| Crystal | Space group | Method | Remark | Formation energy [eV per atom] |
|---|---|---|---|---|
| LuWN3 | C2/m | DFT-PBEsol | - | -1.04 |
| Ti3Ru5Al2 | P4/mmm | AM05 | doubtful: it includes the strain energy of another functional's geometry | -0.73 |
| ordered GeSe0.5Te0.5 | Cm | vdW-DF2 | doubtful: it includes the strain energy of another functional's geometry | -0.10 |
| BaPd2O3 | Cmmm | DFT-PBEsol | - | -1.19 |